crystal  space group  method  largest site-resolved magnetic moment [μ_B]  magnetisation μ_0M [T]  magnitude of the spin polarisation P at the Fermi energy [%]  magnetic energy difference ΔE = E_other − E_FM (lowest-energy other order) [meV per magnetic atom]
CmMnCo₂Sn₂  P3̄m1  r2SCAN  7.01  0.13  8  -34